Computed values

r2SCAN run on MoRe (space group Pm-3m) finished: shear modulus = 142 GPa, Young's modulus = 371 GPa
r2SCAN run on BeNiSi (space group F-43m) finished: shear modulus = 39 GPa, Young's modulus = 107 GPa
r2SCAN run on CuOs8Re5 (space group P-6m2) finished: shear modulus = 210 GPa, Young's modulus = 531 GPa
r2SCAN run on In2S3 (space group P3112) finished: shear modulus = 31 GPa, Young's modulus = 76 GPa
r2SCAN+rVV10 run on irarsite (IrAsS) (space group P213) finished: shear modulus = 125 GPa, Young's modulus = 307 GPa
r2SCAN run on Al3As4CuSiTe (space group P1) finished: shear modulus = 42 GPa, Young's modulus = 105 GPa
r2SCAN run on AgIr3O8 (space group P2) finished: shear modulus = 74 GPa, Young's modulus = 198 GPa
PBEsol run on Na3W2O7 (space group Cmc21) finished: shear modulus = 61 GPa, Young's modulus = 153 GPa